Simulation summary

r²SCAN predicts that La4N2BrCl (No. 187) has an interband ε2 (3 eV) of 1.7 and an interband ε2 (5 eV) of 5.8.

r²SCAN gives Ag5Au5Zn2 (No. 12) an elastic constant (C44) of 43.5 GPa, an elastic constant (C55) of 44.0 GPa, an elastic constant (C66) of 28.4 GPa, an elastic constant (C15) of -4.0 GPa, an elastic constant (C25) of -0.9 GPa and an elastic constant (C35) of -8.1 GPa.

r2SCAN+rVV10 gives CsGdMnS3 (No. 63) an energy above hull of 0.0 meV/atom, a cohesive energy of 4.77 eV/atom and a density of 4.41 g/cm³.

r²SCAN predicts that Y2CuAg (No. 38) has a plasma frequency of 3.68 eV, a rms Fermi velocity of 3.70 ×10⁵ m/s, a resistivity times mean free path of 14.4 ×10⁻¹⁶ Ω m², a lowest plasma frequency of 3.41 eV, a highest plasma frequency of 3.90 eV and a resistivity times mean free path along best axis of 12.5 ×10⁻¹⁶ Ω m².

r²SCAN predicts that ZrPtZn (No. 63) has an absorption of a small sphere in water (400 to 700 nm) of 16 μm²/μm³ and an absorption of a small sphere in water (700 to 1350 nm) of 6.0 μm²/μm³.

r2SCAN+rVV10 predicts that La3AlO (No. 221) has a permittivity at 633 nm (ε1) of -12 and a permittivity at 633 nm (ε2) of 22.

r²SCAN gives SrMg3Au3 (No. 176) a resistivity times mean free path along worst axis of 39.4 ×10⁻¹⁶ Ω m².

r2SCAN+rVV10 predicts that Ba6Bi2AsP (No. 14) has a bulk modulus of 28 GPa.

r2SCAN+rVV10 gives orthorhombic SiAs2 a shear modulus of 17.6 GPa, a Young's modulus of 43.3 GPa, a Poisson ratio of 0.23, a density of 4.23 g/cm³, a hydrostatic bulk modulus of 20.6 GPa and a universal anisotropy index of 4.2. As measured, SiAs2 (Pbam) has a density of 4.3 g/cm³.

r²SCAN predicts that Ti4FeCo (No. 65) has a bulk modulus of 134 GPa.

r²SCAN predicts that La6Ag2Zn (P-3m1) has a plasma frequency of 3.03 eV, a rms Fermi velocity of 3.42 ×10⁵ m/s, a resistivity times mean free path of 19.7 ×10⁻¹⁶ Ω m², a lowest plasma frequency of 2.77 eV, a highest plasma frequency of 3.16 eV and a resistivity times mean free path along best axis of 18.1 ×10⁻¹⁶ Ω m².

r²SCAN predicts that La3ThPa2N6 (No. 12) has an electrons per atom (filled shells, N 2p) of 3.8 and a band centre from the Fermi level (filled shells, N 2p) of -3.47 eV.

r2SCAN+rVV10 predicts that CsTlSnSe2 (C2/m) has a hole mass (at 9° from c) of 0.82 m_e, a hole mass (along b) of 1.2 m_e and a hole mass (at 9° from the normal to the bc plane) of 4.0 m_e.

r2SCAN+rVV10 predicts that Cs3TlPu2Cl9 (No. 12) has a states at Fermi level with spin-orbit coupling of 0.47 per eV per atom.

r²SCAN gives Y2PtGa8 (No. 123) an interband ε2 (0.5 eV) of 72, an interband ε2 (0.75 eV) of 46, an interband ε2 (1 eV) of 37, an interband ε2 (1.25 eV) of 35, an interband ε2 (1.5 eV) of 31 and an interband ε2 (2 eV) of 24.

r2SCAN+U gives Na4Fe2(PO4)3 (No. 167) a shear modulus of 50.2 GPa, a Young's modulus of 129 GPa, a Poisson ratio of 0.28, a density of 3.32 g/cm³, a hydrostatic bulk modulus of 96.6 GPa and a universal anisotropy index of 0.18.